HSE06 run on wurtzite AlN [P63mc], Sr on Al's site (remark: a lower state may be missing; the host's gap may be too narrow; not checked against measurements) finished: charge-state transition level (+/0) referenced to the VBM = 0.68 eV, donor ionization energy (+/0) = 4.92 eV, acceptor ionization energy (0/-) = 1.29 eV, charge-state transition level (0/-) under the CBM = 4.30 eV
DD-RSH-CAM run on zinc-blende ZnSe, N_i (remark: a lower state may be missing; this method missed its lab check) finished: charge-state transition level (+/0) referenced to the VBM = 0.97 eV, donor ionization energy (+/0) = 2.11 eV, acceptor ionization energy (0/-) = 2.35 eV, charge-state transition level (0/-) under the CBM = 0.73 eV
DD-RSH-CAM run on 2H-MoSe2 [P63/mmc], interstitial F (remark: a lower state may be missing; a charge may not be stable; this method missed its lab check) finished: charge-state transition level (+/-) referenced to the VBM = 0.10 eV, charge-state transition level (+/-) under the CBM = 1.29 eV
r²SCAN+rVV10 on r²SCAN geometries run on interstitially incorporated Mo in amorphous Al2O3, most stable site in each amorphous cell, cell-averaged (remark: not checked against measurements; a learned potential made the glass) finished: charge-state transition level (4+/3+) referenced to the VBM = 1.11 eV, charge-state transition level (3+/2+) referenced to the VBM = 2.67 eV, charge-state transition level (2+/+) referenced to the VBM = 3.22 eV, charge-state transition level (+/0) referenced to the VBM = 3.26 eV
r2SCAN run on HfZrO4 [Pc], W on Hf's site, net spin 2 μB at charge 0 and 3 μB at charge -1 (remark: this method missed its lab check) finished: acceptor ionization energy (0/-) = 4.01 eV, charge-state transition level (0/-) under the CBM = 0.46 eV
r2SCAN run on anatase TiO2, Ge_Ti, ground-state configuration in each charge state (remark: one charge would lose its carrier to a band; not checked against measurements) finished: charge-state transition level (+/0) referenced to the VBM = -0.02 eV, pressure coefficient of the (+1/0) transition level relative to the valence band maximum = -9 meV/GPa, pressure coefficient of the (+1/0) transition level relative to the conduction band, as depth below the CBM = 6 meV/GPa
DD-RSH-CAM run on YAG (Y3Al5O12) [Ia-3d], Ga on Y's site (remark: a charge may not be stable; the carriers may be the host's own; the host's gap may be too wide) finished: charge-state transition level (3+/2+) referenced to the VBM = 1.39 eV, charge-state transition level (3+/2+) under the CBM = 6.70 eV, charge-state transition level (2+/+) referenced to the VBM = 1.50 eV, charge-state transition level (2+/+) under the CBM = 6.59 eV
r²SCAN with HSE06 band edges run on normal spinel Al2MgO4, Ge_Mg (remark: the host's gap may be too narrow) finished: charge-state transition level (2+/0) referenced to the VBM = 4.52 eV, charge-state transition level (2+/0) under the CBM = 2.66 eV
rev-vdW-DF2 run on Al adsorbed on free-standing single-layer 2H-WS2 (remark: a shallow level, mostly set by the cell's size; depends on the cell's size; such values missed their lab check) finished: charge-state transition level (+/0) referenced to the VBM = 1.38 eV, donor ionization energy (+/0) = 0.48 eV, ε(+1/0) vs. vacuum = -4.55 eV
r²SCAN+rVV10 run on W on Se's site in free-standing monolayer WSe2 (2H) under 4% biaxial tension (remark: such values missed their lab check) finished: charge-state transition level (2+/+) referenced to the VBM = -0.64 eV, charge-state transition level (2+/+) under the CBM = 1.76 eV, ε(+2/+1) vs. vacuum = -6.04 eV, charge-state transition level (+/0) referenced to the VBM = 0.18 eV, donor ionization energy (+/0) = 0.93 eV, ε(+1/0) vs. vacuum = -5.22 eV
DD-r²SCAN run on monoclinic HfO2 [P21/c, monoclinic], Mg_Hf, N↑ − N↓ equivalent to 1 μB at q = -1 and 0 μB at q = -2 (remark: one charge is never the lowest (negative U)) finished: charge-state transition level (-/2-) referenced to the VBM = 1.56 eV, charge-state transition level (-/2-) under the CBM = 5.02 eV
HISS run on wurtzite GaN [P63mc], Ta on Ga's site, net spin 0 μB at charge +2 and 1 μB at charge +1 (remark: this method missed its lab check) finished: charge-state transition level (2+/+) referenced to the VBM = 3.25 eV, charge-state transition level (2+/+) under the CBM = 0.81 eV
HSE06 run on bixbyite In2O3 [Ia-3], Na on In's site, in its lowest form at each charge (remark: its two charges lie on unlike sites or axes; not checked against measurements) finished: charge-state transition level (0/2-) referenced to the VBM = 1.53 eV, pressure coefficient of the (0/-2) transition level relative to the valence band maximum = 10 meV/GPa, pressure coefficient of the (0/-2) transition level relative to the conduction band, as depth below the CBM = 27 meV/GPa
r²SCAN with HSE06 band edges run on m-ZrO2, Fe_i (remark: a lower state may be missing; less sure for a partly filled d or f shell; an unsure finite-size correction; the host's gap may be too narrow) finished: charge-state transition level (4+/3+) referenced to the VBM = 0.65 eV, charge-state transition level (4+/3+) under the CBM = 4.56 eV
HSE06 run on c-BN, Ta_B (remark: spin-orbit coupling matters here, and is left out; less sure for a partly filled d or f shell; the host's gap may be too narrow) finished: charge-state transition level (2+/+) referenced to the VBM = 2.45 eV, charge-state transition level (2+/+) under the CBM = 3.34 eV, charge-state transition level (+/0) referenced to the VBM = 3.93 eV, donor ionization energy (+/0) = 1.86 eV
DD-RSH-CAM run on ceria (CeO2) [Fm-3m], Mo on Ce's site (remark: less sure for a partly filled d or f shell; r2SCAN misplaces the host's 4f levels) finished: charge-state transition level (2+/0) referenced to the VBM = 3.47 eV, charge-state transition level (2+/0) under the CBM = 1.67 eV
r²SCAN+rVV10+SOC run on a vacancy of Se beside a vacancy of Se in the same plane in free-standing monolayer 1T-PtSe2 (remark: such values missed their lab check) finished: charge-state transition level (+/0) referenced to the VBM = 0.04 eV, donor ionization energy (+/0) = 1.35 eV, ε(+1/0) vs. vacuum = -5.71 eV, acceptor ionization energy (0/-) = 1.26 eV, charge-state transition level (0/-) under the CBM = 0.14 eV, ε(0/-1) vs. vacuum = -4.49 eV
HSE06 run on WO3 [P21/c, monoclinic], Li_i (remark: a lower state may be missing; a less sure level; the host's gap is unsure; this method missed its lab check) finished: charge-state transition level (+/0) referenced to the VBM = 3.01 eV, donor ionization energy (+/0) = 0.10 eV
r2SCAN run on beta-Ga2O3, H_i-O_i pair, ground-state configuration in each charge state (remark: the pair may not be bound; not checked against measurements) finished: charge-state transition level (2+/+) referenced to the VBM = 0.07 eV, pressure coefficient of the (+2/+1) transition level relative to the valence band maximum = -5 meV/GPa, pressure coefficient of the (+2/+1) transition level relative to the conduction band, as depth below the CBM = 50 meV/GPa
HSE06 run on diamond cubic Si [Fd-3m], interstitial Pt, in its lowest form at each charge finished: charge-state transition level (+/0) referenced to the VBM = 0.03 eV, pressure coefficient of the (+1/0) transition level relative to the valence band maximum = -7 meV/GPa, pressure coefficient of the (+1/0) transition level relative to the conduction band, as depth below the CBM = -11 meV/GPa
HSE06 run on GaInZnO4 [R3m, rhombohedral], Co_Ga (remark: less sure for a partly filled d or f shell; the host's gap may be too narrow; this method missed its lab check) finished: charge-state transition level (+/0) referenced to the VBM = 0.57 eV, donor ionization energy (+/0) = 2.46 eV, acceptor ionization energy (0/-) = 2.04 eV, charge-state transition level (0/-) under the CBM = 1.00 eV
DD-r²SCAN run on cubic BAs [F-43m], vacancy of B, net spin 3 μB at charge 0 and 2 μB at charge -1 (remark: the spin is unsure) finished: acceptor ionization energy (0/-) = 0.71 eV, charge-state transition level (0/-) under the CBM = 1.17 eV
rev-vdW-DF2 run on freestanding 2H-MoS2 monolayer with one Mo vacancy (remark: such values missed their lab check) finished: charge-state transition level (+/0) referenced to the VBM = -0.05 eV, donor ionization energy (+/0) = 1.78 eV, ε(+1/0) vs. vacuum = -6.21 eV, acceptor ionization energy (0/-) = 1.06 eV, charge-state transition level (0/-) under the CBM = 0.67 eV, ε(0/-1) vs. vacuum = -5.10 eV
dielectric-dependent range-separated hybrid r²SCAN run on Ni substitutional at the Se site of freestanding single-layer InSe (remark: the same atoms are lower as another defect; such values missed their lab check) finished: charge-state transition level (+/0) referenced to the VBM = 1.02 eV, donor ionization energy (+/0) = 2.16 eV, ε(+1/0) vs. vacuum = -5.93 eV, acceptor ionization energy (0/-) = 2.48 eV, charge-state transition level (0/-) under the CBM = 0.69 eV, ε(0/-1) vs. vacuum = -4.46 eV